Calculated properties

Calculations on NdMg (Pm3̄m) with r²SCAN yield an interband part of Im ε(ω) at a photon energy of 0.5 eV of 24, an interband part of Im ε(ω) at a photon energy of 0.75 eV of 28, an interband part of Im ε(ω) at a photon energy of 1 eV of 29, an interband part of Im ε(ω) at a photon energy of 1.25 eV of 31, an interband part of Im ε(ω) at a photon energy of 1.5 eV of 29 and an interband part of Im ε(ω) at a photon energy of 2 eV of 23.
Calculations on W2Ru5Ir (Amm2) with r²SCAN yield an interband part of Im ε(ω) at a photon energy of 0.5 eV of 129, an interband part of Im ε(ω) at a photon energy of 0.75 eV of 53, an interband part of Im ε(ω) at a photon energy of 1 eV of 38, an interband part of Im ε(ω) at a photon energy of 1.25 eV of 37, an interband part of Im ε(ω) at a photon energy of 1.5 eV of 39 and an interband part of Im ε(ω) at a photon energy of 2 eV of 40.
Calculations on Ba₂AlSn₂ (C2/m) with r²SCAN yield an interband part of Im ε(ω) at a photon energy of 0.5 eV of 14, an interband part of Im ε(ω) at a photon energy of 0.75 eV of 13, an interband part of Im ε(ω) at a photon energy of 1 eV of 14, an interband part of Im ε(ω) at a photon energy of 1.25 eV of 12, an interband part of Im ε(ω) at a photon energy of 1.5 eV of 13 and an interband part of Im ε(ω) at a photon energy of 2 eV of 16.
With r²SCAN, we obtain for Y₃CuAu₃ (Imm2) an interband part of Im ε(ω) at a photon energy of 3 eV of 5.7 and an interband part of Im ε(ω) at a photon energy of 5 eV of 5.7.
With r²SCAN, we obtain for Zr₃PdPt₂In₂Al (Amm2) an interband part of Im ε(ω) at a photon energy of 0.5 eV of 12, an interband part of Im ε(ω) at a photon energy of 0.75 eV of 24, an interband part of Im ε(ω) at a photon energy of 1 eV of 32, an interband part of Im ε(ω) at a photon energy of 1.25 eV of 25, an interband part of Im ε(ω) at a photon energy of 1.5 eV of 25 and an interband part of Im ε(ω) at a photon energy of 2 eV of 32.
With r²SCAN, we obtain for Ag₄Au₃ (Immm) an interband part of Im ε(ω) at a photon energy of 3 eV of 5.3 and an interband part of Im ε(ω) at a photon energy of 5 eV of 4.4.
With r²SCAN, we obtain for Zr₄Ru₃Pd (Pmmm) an interband part of Im ε(ω) at a photon energy of 3 eV of 16 and an interband part of Im ε(ω) at a photon energy of 5 eV of 13.
Calculations on Sr2PtZn3Ge4 (P-4m2) with r²SCAN yield an interband part of Im ε(ω) at a photon energy of 3 eV of 14 and an interband part of Im ε(ω) at a photon energy of 5 eV of 7.6.
Calculations on Ca₂Ga₂Al (C2/m) with r²SCAN yield an interband part of Im ε(ω) at a photon energy of 3 eV of 13 and an interband part of Im ε(ω) at a photon energy of 5 eV of 4.9.
Calculations on CoNiSi₄ (R3̄m) with r²SCAN yield an interband part of Im ε(ω) at a photon energy of 3 eV of 15 and an interband part of Im ε(ω) at a photon energy of 5 eV of 11.
With r²SCAN, we obtain for MgZr₂In (I4/mmm) an interband part of Im ε(ω) at a photon energy of 0.5 eV of 70, an interband part of Im ε(ω) at a photon energy of 0.75 eV of 46, an interband part of Im ε(ω) at a photon energy of 1 eV of 25, an interband part of Im ε(ω) at a photon energy of 1.25 eV of 21, an interband part of Im ε(ω) at a photon energy of 1.5 eV of 19 and an interband part of Im ε(ω) at a photon energy of 2 eV of 16.
Calculations on YAuZnGa₂ (I4̄m2) with r²SCAN yield an interband part of Im ε(ω) at a photon energy of 3 eV of 15 and an interband part of Im ε(ω) at a photon energy of 5 eV of 8.1.
With r²SCAN, we obtain for Y₂Cu₃Zn₄Al (P4̄m2) an interband part of Im ε(ω) at a photon energy of 3 eV of 7.5 and an interband part of Im ε(ω) at a photon energy of 5 eV of 6.9.
Calculations on CaCo₂Ga (R3̄m) with r²SCAN yield an interband part of Im ε(ω) at a photon energy of 3 eV of 9.3 and an interband part of Im ε(ω) at a photon energy of 5 eV of 4.0.
Calculations on MnCuAu₂ (Fm3̄m) with r²SCAN yield an interband part of Im ε(ω) at a photon energy of 0.5 eV of 89, an interband part of Im ε(ω) at a photon energy of 0.75 eV of 87, an interband part of Im ε(ω) at a photon energy of 1 eV of 39, an interband part of Im ε(ω) at a photon energy of 1.25 eV of 22, an interband part of Im ε(ω) at a photon energy of 1.5 eV of 13 and an interband part of Im ε(ω) at a photon energy of 2 eV of 16.
With r²SCAN, we obtain for SnNb₆S₈ (P3̄) an interband part of Im ε(ω) at a photon energy of 0.5 eV of 22, an interband part of Im ε(ω) at a photon energy of 0.75 eV of 13, an interband part of Im ε(ω) at a photon energy of 1 eV of 12, an interband part of Im ε(ω) at a photon energy of 1.25 eV of 14, an interband part of Im ε(ω) at a photon energy of 1.5 eV of 16 and an interband part of Im ε(ω) at a photon energy of 2 eV of 16.
With r²SCAN, we obtain for V₅W₂Al (I4/mmm) an interband part of Im ε(ω) at a photon energy of 0.5 eV of 64, an interband part of Im ε(ω) at a photon energy of 0.75 eV of 58, an interband part of Im ε(ω) at a photon energy of 1 eV of 62, an interband part of Im ε(ω) at a photon energy of 1.25 eV of 43, an interband part of Im ε(ω) at a photon energy of 1.5 eV of 33 and an interband part of Im ε(ω) at a photon energy of 2 eV of 21.
With r²SCAN, we obtain for Nb₆VRh (Pm3̄) an interband part of Im ε(ω) at a photon energy of 0.5 eV of 111, an interband part of Im ε(ω) at a photon energy of 0.75 eV of 78, an interband part of Im ε(ω) at a photon energy of 1 eV of 70, an interband part of Im ε(ω) at a photon energy of 1.25 eV of 57, an interband part of Im ε(ω) at a photon energy of 1.5 eV of 45 and an interband part of Im ε(ω) at a photon energy of 2 eV of 36.
Calculations on La₃MgC₄ (C2/m) with r²SCAN yield an interband part of Im ε(ω) at a photon energy of 0.5 eV of 47, an interband part of Im ε(ω) at a photon energy of 0.75 eV of 35, an interband part of Im ε(ω) at a photon energy of 1 eV of 21, an interband part of Im ε(ω) at a photon energy of 1.25 eV of 13, an interband part of Im ε(ω) at a photon energy of 1.5 eV of 11 and an interband part of Im ε(ω) at a photon energy of 2 eV of 12.
With r²SCAN, we obtain for MgZr₂Rh₂ (P4/mbm) an interband part of Im ε(ω) at a photon energy of 3 eV of 16 and an interband part of Im ε(ω) at a photon energy of 5 eV of 11.
With r²SCAN, we obtain for La3Cu9Ga2 (Immm) an interband part of Im ε(ω) at a photon energy of 3 eV of 9.9 and an interband part of Im ε(ω) at a photon energy of 5 eV of 6.3.
Calculations on ReIr (P6̄m2) with r²SCAN yield an interband part of Im ε(ω) at a photon energy of 3 eV of 30 and an interband part of Im ε(ω) at a photon energy of 5 eV of 15.
With r²SCAN, we obtain for Sc₂NiPt (P4/mmm) an interband part of Im ε(ω) at a photon energy of 3 eV of 7.1 and an interband part of Im ε(ω) at a photon energy of 5 eV of 12.
With r²SCAN, we obtain for Ti₂Cr₃Co (R3̄m) an interband part of Im ε(ω) at a photon energy of 0.5 eV of 52, an interband part of Im ε(ω) at a photon energy of 0.75 eV of 47, an interband part of Im ε(ω) at a photon energy of 1 eV of 50, an interband part of Im ε(ω) at a photon energy of 1.25 eV of 41, an interband part of Im ε(ω) at a photon energy of 1.5 eV of 38 and an interband part of Im ε(ω) at a photon energy of 2 eV of 32.
With r²SCAN, we obtain for MnP-type iron monoarsenide (Pnma) an interband part of Im ε(ω) at a photon energy of 3 eV of 17 and an interband part of Im ε(ω) at a photon energy of 5 eV of 12.
Calculations on HfNi₄Ir (F4̄3m) with r²SCAN yield an interband part of Im ε(ω) at a photon energy of 3 eV of 11 and an interband part of Im ε(ω) at a photon energy of 5 eV of 7.7.
With r²SCAN, we obtain for CaLa₂Pd₄Ge₃ (P4̄m2) an interband part of Im ε(ω) at a photon energy of 0.5 eV of 58, an interband part of Im ε(ω) at a photon energy of 0.75 eV of 40, an interband part of Im ε(ω) at a photon energy of 1 eV of 27, an interband part of Im ε(ω) at a photon energy of 1.25 eV of 20, an interband part of Im ε(ω) at a photon energy of 1.5 eV of 17 and an interband part of Im ε(ω) at a photon energy of 2 eV of 11.
Calculations on BaPdAuBi₂ (P2₁/m) with r²SCAN+rVV10 yield an interband part of Im ε(ω) at a photon energy of 3 eV of 9.4 and an interband part of Im ε(ω) at a photon energy of 5 eV of 7.6.
Calculations on Hf₃Zr₂Sb₂ (C2/m) with r²SCAN yield an interband part of Im ε(ω) at a photon energy of 0.5 eV of 62, an interband part of Im ε(ω) at a photon energy of 0.75 eV of 36, an interband part of Im ε(ω) at a photon energy of 1 eV of 27, an interband part of Im ε(ω) at a photon energy of 1.25 eV of 24, an interband part of Im ε(ω) at a photon energy of 1.5 eV of 23 and an interband part of Im ε(ω) at a photon energy of 2 eV of 19.
Calculations on TiGa₂Al (I4̄m2) with r²SCAN yield an interband part of Im ε(ω) at a photon energy of 0.5 eV of 20, an interband part of Im ε(ω) at a photon energy of 0.75 eV of 17, an interband part of Im ε(ω) at a photon energy of 1 eV of 11, an interband part of Im ε(ω) at a photon energy of 1.25 eV of 12, an interband part of Im ε(ω) at a photon energy of 1.5 eV of 20 and an interband part of Im ε(ω) at a photon energy of 2 eV of 20.
With r²SCAN, we obtain for Ca₃Si₅ (Fdd2) an interband part of Im ε(ω) at a photon energy of 3 eV of 13 and an interband part of Im ε(ω) at a photon energy of 5 eV of 8.2.
Calculations on ordered ZrZnIn₀.₅Al₀.₅ (P6̄m2) with r²SCAN yield an interband part of Im ε(ω) at a photon energy of 3 eV of 15 and an interband part of Im ε(ω) at a photon energy of 5 eV of 9.8.